ordered Sn0.375Si0.625 (#160), under 8 GPa
functional: DFT-r2SCAN
change in volume: -8.967 %

BiCs2K2PZn (#160)
functional: DFT-PBEsol
remark: doubtful
static permittivity: 10

Zr5Cr (Cmmm)
functional: AM05
density of states within about 0.2 eV of the Fermi level: 1.617 states/eV per atom
spin polarisation near the Fermi level: -22.98 %
largest spin moment on one atom: 1.927 μB

GaInPSb (#25)
functional: SG4
energy of formation: -0.1 eV per atom

HgSnYb (#186)
functional: r2SCAN+SOC
remark: doubtful
density of states within about 0.2 eV of the Fermi level: 2.927 states/eV per atom

Y2Sc6O (Fm-3m)
functional: DFT-HSE06
remark: doubtful: it includes the strain energy of another functional's geometry
energy of formation: -0.5 eV per atom

Ga4InP4Sb (#160)
functional: PET-MAD-S 1.6 (machine-learned potential)
elastic constant C44: 32.85 GPa
Poisson's ratio (Hill average): 0.263
Vickers hardness (empirical estimate): 5.791 GPa
longitudinal speed of sound in a polycrystal: 5.073 km/s
transverse speed of sound in a polycrystal: 2.876 km/s
elastic Debye temperature: 335.3 K

O4PbSr3 (#38), +4.5% (100) biaxial strain
functional: DFT-HSE06
calculated band gap: 2.9 eV

CuLaNiSi (#186)
functional: MGGAC
density of states within about 0.2 eV of the Fermi level: 0.645 states/eV per atom

AuClRb2 (#166)
functional: DFT-PBEsol
hole mass (harmonic mean over directions): 2.729 m_e
shear modulus (Hill average): 6.46 GPa
Young's modulus (Hill average): 16.75 GPa
elastic constant C11: 21.23 GPa
elastic constant C12: 7.44 GPa

AgAuIn4Sc6 (#139)
functional: DFT-PBEsol
elastic constant C33: 98.41 GPa
elastic constant C44: 59.11 GPa
Poisson's ratio (Hill average): 0.312
longitudinal speed of sound in a polycrystal: 4.330 km/s
transverse speed of sound in a polycrystal: 2.262 km/s
elastic Debye temperature: 273.8 K

B2MgRh2 (#139)
functional: DFT-PBEsol
energy of formation: -0.5 eV per atom

Na2MoBr6 (R-3), -3% uniaxial strain along [11-20]
functional: DFT-HSE06
net moment: 0.2 μB per atom

BMgN2Na (#119)
functional: DFT-PBEsol
hole mass (harmonic mean over directions): 1.422 m_e
shear modulus (Hill average): 14.12 GPa
Young's modulus (Hill average): 39.74 GPa
elastic constant C11: 83.61 GPa
elastic constant C12: 74.15 GPa

ordered Ga0.5Al0.5N (#26)
functional: MACE-MPA-0 (machine-learned potential)
volume: 11 Å³ per atom

Mg3O8V2 (#64), +1.5% (100) biaxial strain
functional: r2SCAN+rVV10
volume: 11 Å³ per atom

TiNiPd2 (P4/mmm)
functional: PET-OMat-S (machine-learned potential)
volume: 14 Å³ per atom

CuSScSe (#12)
functional: N12
mean electron mass: 0.77 electron masses

Br5ClCs2Ir (#107)
functional: DFT-PBEsol
remark: without LO-TO splitting
top optical phonon: 303 cm⁻¹

CaClNSr (#166)
functional: DD-r2SCANH
calculated smallest direct gap: 4.054 eV

CdHg2MgSe4 (#121), [100] axis strained uniaxially by +0.8%
functional: PBE0
volume: 29 Å³ per atom

AgAlSe2 (#84)
functional: DFT-PBEsol
energy of formation: -0.5 eV per atom

AsCl4FFr2O (#107)
functional: DFT-HSE06
remark: without LO-TO splitting
top optical phonon: 867 cm⁻¹

2H-SiC (P63mc), +1.5% biaxial strain in the (11-20) plane
functional: DFT-r2SCAN
strain normal to the (11-20) plane: -0.383 %

BaLuO6Cl (P312)
functional: MACE-MPA-0 (machine-learned potential)
volume: 17 Å³ per atom

HfO6ScTa (#102)
functional: DFT-HSE06
calculated band gap: 5.1 eV

wurtzite BeO (#186)
functional: PBEsol+D3(BJ)
static permittivity: 7
lab value: static permittivity 6.7 (ceramic)

Cd3Hg2S3Se2 (#160)
functional: HISS
calculated smallest direct gap: 1.148 eV

HfMg2O6Ti (#146), [0001] axis strained uniaxially by -1.5%
functional: DFT-r2SCAN
volume: 11 Å³ per atom

NiO2Pd (#98)
functional: DFT-r2SCAN
bulk modulus: 196 GPa

Cu2NbRu (#123), with the lattice vectors of NbRuIr2
functional: DFT-PBEsol
density of states within about 0.2 eV of the Fermi level: 0.713 states/eV per atom
mean Fermi velocity: 3.409 10⁵ m/s
Drude plasma energy (mean over directions): 4.439 eV
Drude plasma energy (in the basal plane): 4.950 eV
Drude plasma energy (along c): 3.179 eV
resistivity times mean free path, ρλ (mean over directions): 10.74 10⁻¹⁶ Ω m²

KS3Sn (#2), (001) in-plane biaxial strain of -4.5%, no out-of-plane cell relaxation
functional: DFT-r2SCAN
lowest optical phonon at the zone centre (negative if imaginary): 66.69 cm⁻¹